* Ba3SSe2 (space group P-3m1): DFT (LDA) electron effective mass m* 0.38 m_e